With PBE0-D3(BJ)/SMD//B3LYP-D4 with 12 explicit outer waters, we obtain for the aqueous equilibrium [Pd(C3H4N2)(H2O)3]²⁺ ⇌ [Pd(C3H4N2)(OH)(H2O)2]⁺ + H⁺ (ligand, in any protonation state: pyrazole) (remark: the same calculation in ωB97M-V/SMD missed its lab check; the method's mean absolute error on like measurements is 2.2 log units) an acid dissociation exponent at 25 °C of 1.4.